Calculated properties

Compound & Functional & Remark & Bond dissociation energy (BDE) at 0 K [eV] \\
\hline
gas-phase dissociation BMe2(SiMe3) → BMe2 + SiMe3 & r²SCAN-D4//ωB97X-D3(BJ) & not checked against measurements & 3.31 \\